DFT results

- the reaction MoO2I2* → MoO2I* + I* on Mo(321) precovered with 5.4 Al per nm², 1.11 nm² cell: r²SCAN+rVV10//rev-vdW-DF2 (remark: the same calculation in rev-vdW-DF2 missed its lab check on clean surfaces' barriers) energy of the transition state relative to the gas-phase reactant -6.01 eV, energy of the transition state less that on the clean surface, both relative to the gas 1.63 eV
- reaction RhCp(CO)2* → RhCp(CO)* + CO* on Rh(100): RPBE//rev-vdW-DF2 energy of the transition state relative to the gas-phase reactant -1.52 eV
- the reaction Ru(CH2CHCHCH2)(CO)3* → Ru(CO)3* + CH2CHCHCH2* on Ru(0001) precovered with 10.1 O per nm², 1.59 nm² cell: rev-vdW-DF2 (remark: this method missed its lab check on clean surfaces' barriers; the barrier may be too high, as the path starts above the reactants' lowest state; only an estimate, as no saddle converged) energy of the transition state relative to the gas-phase reactant -0.76 eV, energy of the transition state less that on the clean surface, both relative to the gas 3.15 eV
- dissociation of adsorbed HI into adsorbed H and I on Ir(111) with 2.9 preadsorbed PF$_{3}$ per nm², A = 1.03 nm²: optB88-vdW//rev-vdW-DF2 (remark: the same calculation in rev-vdW-DF2 missed its lab check on clean surfaces' barriers; any barrier to entering the layer is left out; the saddle is mainly another motion than the bond's breaking) energy of the transition state relative to the gas-phase reactant -0.68 eV
- SiH$_{2}$Cl$_{2}$(ads) → SiHCl$_{2}$(ads) + H(ads) on Si-terminated TaSi$_{2}$(10-12), CH$_{3}$O-precovered at 7.9 nm⁻², A = 1.53 nm²: optB88-vdW//rev-vdW-DF2 (remark: the same calculation in rev-vdW-DF2 missed its lab check on clean surfaces' barriers; the layer has a lower arrangement that the search missed; the surface itself rearranges; counts from the reactant's rearranged layer; the top may be too high, as its layer is in a higher form than the reactant's; the search may have missed a lower arrangement of the layer; may include a further rebuilding of the surface; the barrier may be too low, as DFT didn't follow the whole path) energy of the transition state relative to the gas-phase reactant 0.30 eV